Q: What does HSE give for Cd2AuAg3Ge2S4Se4 in C2?
A: The density is 5.527 g/cm³, the mean distance to the nearest neighbour is 2.385 Å, the lattice constant a is 8.217 Å, the lattice constant b is 12.10 Å, the lattice constant c is 8.070 Å and the β of the conventional cell is 91.27 °.

Q: What does GGA-PBEsol give for Zr5PtFe4 in P4/mmm (spins alternating (100) planes)?
A: The density is 9.175 g/cm³ and the mean distance to the nearest neighbour is 2.725 Å.

Task: estimate the GGA-PBEsol result for MgZn3Te4 in P3m1.
Answer: density 5.188 g/cm³, mean distance to the nearest neighbour 2.645 Å, lattice constant a 4.340 Å, lattice constant c 14.34 Å and mean distance from the Te site to its 4 nearest neighbours 2.669 Å

Q: What does r²SCAN give for Sc2SbTe in Pmmn?
A: The density is 5.425 g/cm³, the mean distance to the nearest neighbour is 2.941 Å, the lattice constant a is 4.186 Å, the lattice constant b is 6.834 Å, the lattice constant c is 7.260 Å and the mean distance from the Te site to its 6 nearest neighbours is 3.001 Å.

Task: estimate the r²SCAN result for CuZrF6 (copper(II) hexafluorozirconate) in P-3.
Answer: density 3.966 g/cm³, mean distance to the nearest neighbour 1.974 Å, lattice constant a 5.365 Å and lattice constant c 13.54 Å

Q: What does HSE give for AuGaS2 in P42/m?
A: The density is 4.346 g/cm³.

Task: estimate the GGA-PBEsol result for AlPdMg2 in P4/mmm.
Answer: density 4.513 g/cm³, mean distance to the nearest neighbour 2.863 Å, lattice constant a 4.049 Å, lattice constant c 4.084 Å and mean distance from the Mg site to its 12 nearest neighbours 2.872 Å

Q: What does GGA-PBEsol give for HgLi2SiS3Se in Cm?
A: The density is 4.124 g/cm³, the mean distance to the nearest neighbour is 2.270 Å, the lattice constant a is 7.846 Å, the lattice constant b is 7.753 Å, the lattice constant c is 6.742 Å and the β of the conventional cell is 124.9 °.

Q: What does GGA-PBEsol give for La2S2Te in I4/mmm?
A: The density is 5.383 g/cm³, the mean distance to the nearest neighbour is 2.951 Å, the lattice constant a is 4.533 Å, the lattice constant c is 14.10 Å and the mean distance from the La site to its 4 nearest neighbours is 2.749 Å.

Q: What does HSE06+D3 give for C14H24Ge2 in C2/m?
A: The density is 1.399 g/cm³, the mean distance to the nearest neighbour is 1.135 Å, the lattice constant b is 10.60 Å, the lattice constant c is 5.612 Å, the β of the conventional cell is 107.2 ° and the mean distance from the Ge site to its 4 nearest neighbours is 1.934 Å.

Task: estimate the r²SCAN result for AgK5O2Te in P4/mmm.
Answer: density 2.852 g/cm³, mean distance to the nearest neighbour 2.565 Å, lattice constant a 5.374 Å, lattice constant c 9.333 Å and mean distance from the K site to its 2 nearest neighbours 2.691 Å

Task: estimate the r²SCAN result for Zr4InCdC2 in P-6m2.
Answer: density 6.944 g/cm³, mean distance to the nearest neighbour 2.524 Å, lattice constant a 3.349 Å, lattice constant c 15.17 Å and mean distance from the In site to its 12 nearest neighbours 3.265 Å

Task: estimate the HSE06+D3 result for C16H12Se2 in P21.
Answer: density 1.808 g/cm³, mean distance to the nearest neighbour 1.209 Å, lattice constant a 9.110 Å, lattice constant b 6.183 Å, lattice constant c 11.83 Å and β of the conventional cell 93.69 °

Q: What does r²SCAN give for Cr3Au7 in C2/m (remark: not the ground state)?
A: The density is 14.96 g/cm³, the mean distance to the nearest neighbour is 2.823 Å, the lattice constant a is 14.76 Å, the lattice constant b is 4.181 Å, the lattice constant c is 5.702 Å and the β of the conventional cell is 104.4 °.

Q: What does GGA-PBEsol give for FeLuSi in P-62m?
A: The density is 9.052 g/cm³, the mean distance to the nearest neighbour is 2.571 Å, the lattice constant a is 6.447 Å, the lattice constant c is 3.959 Å and the shortest distance from Fe to another atom is 2.440 Å.

Q: What does r²SCAN give for PbCdSn2S4 in P2/m?
A: The density is 5.919 g/cm³, the mean distance to the nearest neighbour is 2.853 Å, the lattice constant a is 7.044 Å, the lattice constant b is 4.083 Å, the lattice constant c is 7.091 Å and the β of the conventional cell is 109.5 °.

Q: What does r²SCAN give for AlGa3N3P in Ima2?
A: The density is 4.845 g/cm³, the mean distance to the nearest neighbour is 1.993 Å, the lattice constant a is 6.674 Å, the lattice constant b is 6.744 Å and the lattice constant c is 9.418 Å.

Q: What does r2SCAN+D3(BJ) give for ordered Mo0.25W0.75Te2 in Cc?
A: The density is 8.867 g/cm³, the mean distance to the nearest neighbour is 2.739 Å, the lattice constant a is 6.999 Å, the lattice constant b is 12.56 Å, the lattice constant c is 14.64 Å and the β of the conventional cell is 103.8 °.

Task: estimate the r²SCAN result for Ru2Si in P63/mmc.
Answer: density 9.676 g/cm³, mean distance to the nearest neighbour 2.480 Å, lattice constant a 4.152 Å, lattice constant c 5.292 Å and mean distance from the Ru site to its first shell of neighbours 2.667 Å
In experiments on Ru2Si (orthorhombic, Pnma), the density is 9.75 g/cm³.

Task: estimate the r²SCAN result for TiRh3 in P63/mmc.
Answer: density 10.59 g/cm³, mean distance to the nearest neighbour 2.678 Å, lattice constant a 5.459 Å, lattice constant c 4.334 Å and mean distance from the Ti site to its 12 nearest neighbours 2.706 Å
As measured, TiRh3 (Pm-3m) has a density of 10.51 g/cm³.

Q: What does r²SCAN give for Rh3NbB in Pm-3m?
A: The density is 10.12 g/cm³, the mean distance to the nearest neighbour is 2.206 Å, the lattice constant a is 4.075 Å and the mean distance from the Nb site to its 12 nearest neighbours is 2.881 Å.

Task: estimate the GGA-PBEsol result for ErNaTe2 in R-3m.
Answer: density 6.065 g/cm³, mean distance to the nearest neighbour 3.088 Å, lattice constant a 4.352 Å, lattice constant c 22.31 Å and mean distance from the Er site to its 6 nearest neighbours 3.049 Å

Q: What does r²SCAN give for Al3In3As4P2 in Cm?
A: The density is 4.424 g/cm³, the mean distance to the nearest neighbour is 2.460 Å, the lattice constant a is 15.26 Å, the lattice constant b is 4.103 Å, the lattice constant c is 9.807 Å and the β of the conventional cell is 105.9 °.

Task: estimate the r²SCAN result for PbCu8 in I4/mmm.
Answer: density 10.10 g/cm³, mean distance to the nearest neighbour 2.491 Å, lattice constant a 7.900 Å, lattice constant c 3.771 Å and mean distance from the Pb site to its 12 nearest neighbours 2.738 Å